Calculated properties

## α-cristobalite SiO2(101) with 4.9 single silanols per nm², band of the symmetric C-H stretch of CH3 bonded to Si (3 modes per cell) at the reacting site before the step O-SiMe3* + [AlMe2(OiPr)]2 → O-Al2Me3(OiPr)2* + SiMe4 (earlier: SiMe3(NMe2) binds at O-H and loses NMe2 as HNMe2), 1.6 nm² cell
PBEsol results
avg. bond length (stretching bonds): 1.104 angstrom